Computed values

Mg2Zn3S3Te2 in R3m, (11-20) surface, 6.1 Å film by DFT-PBEsol -> VBM depth below vacuum 5.6 eV
monoclinic Pb₆S₅Te (110) surface in No. 10, slab thickness = 7.3 Å by DFT (LDA) -> calculated smallest direct gap 1.013 eV
hexagonal lanthanum gold silicide LaAuSi in No. 194 by PET-OMAD-S (machine-learned potential) -> enthalpy of formation -0.9 eV atom⁻¹
orthorhombic chromium palladium arsenide CrPdAs (010) surface in No. 62, slab thickness = 3.8 Å by PBEsol+DMFT -> largest long-lived d-shell local moment in the paramagnetic state 4.246 Bohr magnetons, maximum instantaneous local moment of a d shell 4.349 Bohr magnetons
Hf3Co2NiSi3 in P3m1 by SevenNet-l3i5 (machine-learned potential) -> K0 146 GPa
Ni3AgCu4 in Pmm2 by optPBE-vdW -> net magnetization 0.0 μ_B/atom
orthorhombic ZnSiN2 in Pna21, Nb substituting for Si, 1 in 8 by SevenNet-0 (machine-learned potential) -> substitution energy 2.1 eV
trigonal intermetallic ZrTi₃Zn₈ in No. 156 by PBEsol+DMFT -> largest long-lived d-shell local moment in the paramagnetic state 1.016 Bohr magnetons, maximum instantaneous local moment of a d shell 1.936 Bohr magnetons
rhombohedral Zn₂GeO₄ in No. 148, copper on the zinc site (site 1 of 2), sublattice concentration 1/12 by optB88-vdW (remark: doubtful: it includes the strain energy of another functional's geometry) -> substitution energy 2.8 eV
rhombohedral hafnium zirconium niobium nitride Hf₂ZrNbN₄ in No. 166 by DFT-HSE06 (remark: doubtful: it includes the strain energy of another functional's geometry) -> enthalpy of formation -1.6 eV atom⁻¹
orthorhombic calcium magnesium sulfide Ca₂MgS₃ (010) surface in No. 71, slab thickness = 13.8 Å by DFT (LDA) (remark: doubtful: it includes the strain energy of another functional's geometry) -> surface energy per unit area 0.5 J m⁻²
orthorhombic cobalt nickel boride CoNi₂B (110) surface in No. 63, slab thickness = 7.8 Å by DFT-r2SCAN -> density of states within about 0.2 eV of the Fermi energy 0.652 states/eV per atom, spin polarization P close to the Fermi level -40.30 %, largest single-site spin moment (m_max) 1.924 Bohr magnetons
tetragonal barium gallium aluminum germanide Ba₂Ga₃Al₄Ge in No. 115, neutral interstitial gallium, 40 atoms/cell by r2SCAN+SOC -> density of states within about 0.4 eV of the Fermi energy 0.268 states/eV per atom
monoclinic copper ruthenium oxide Cu₂Ru₃O₈ (100) surface in No. 12, slab thickness = 4.7 Å by DFT-PBEsol -> density of states within about 0.2 eV of the Fermi energy 0.687 states/eV per atom, spin polarization P close to the Fermi level -26.98 %, largest single-site spin moment (m_max) 0.717 Bohr magnetons
hexagonal intermetallic PtNi₃ in No. 194 by DFT-HSE06 (remark: doubtful: the cells may be in different spin or electronic states, so their differences needn't come from the stated change) -> density of states within about 0.4 eV of the Fermi energy 0.397 states/eV per atom, spin polarization P close to the Fermi level -52.66 %, largest single-site spin moment (m_max) 1.067 Bohr magnetons
orthorhombic mercury zinc sulfide HgZnS₂ (100) surface in No. 33, slab thickness = 10.2 Å by PET-OMAD-S (machine-learned potential) -> surface energy per unit area 0.3 J m⁻²
Ge₂O₃, selenium on the oxygen site in a sheet, sublattice concentration 1/18 by DFT-HSE06 (remark: doubtful: it includes the strain energy of another functional's geometry) -> substitution energy 3.4 eV
Mg2GaAl3O8 in R3m by WC (remark: doubtful: it includes the strain energy of another functional's geometry) -> enthalpy of formation -2.8 eV atom⁻¹
tetragonal silver gallium telluride AgGaTe₂ in No. 115 by DFT-r2SCAN -> calculated E_LUMO − E_HOMO 0.072 eV
monoclinic Mg₂Cd₂Se₃Te in No. 5, antimony on the selenium site (site 2 of 2), sublattice concentration 1/12 by PBEsol+D3(BJ) -> calculated E_LUMO − E_HOMO 0.000 eV
CdZn5SSe5 in Cm, neutral Zn vacancy (site 4 of 5), 36-atom cell by DFT-r2SCAN -> average outward breathing displacement of the defect's nearest neighbours -0.072 angstrom, largest displacement of a host atom 0.157 angstrom
monoclinic intermetallic Ni₂Fe₂Pd₃ in No. 8 by DFT-r2SCAN -> density of states within about 0.4 eV of the Fermi energy 0.845 states/eV per atom, spin polarization P close to the Fermi level -64.38 %, largest single-site spin moment (m_max) 3.115 Bohr magnetons
orthorhombic Sc₄CS₃ in No. 65 by BLYP -> calculated Eg 0.0 eV
orthorhombic magnesium cadmium oxide Mg₂Cd₃O₅ in No. 44 by DFT-r2SCAN -> volume per atom 14 Å3/atom